First-principles data

| Compound | Symmetry | Method | Remark | Calculated energy gap [eV] |
|---|---|---|---|---|
| NbIrAl₂ | P4/mmm | r2SCAN | - | 0.0 |
| YMg₇Zn₅ | Imm2 | r2SCAN | - | 0.0 |
| PbBiSbO₆ | P-31c | HSE06 | - | 2.4 |
| NaCoSeS | R3m | HSE06 | - | 1.5 |
| Li₃Sc₃TiSe₈ | R-3m | HSE06 | - | 1.4 |
| Rb₂LiVF₆ | Fm-3m | HSE06 | - | 3.6 |
| TiV₄Si₃ | I4/mcm | r2SCAN | - | 0.0 |
| K₃ErSb₂O₆ | P-3m1 | HSE06 | 4f levels left out | 3.8 |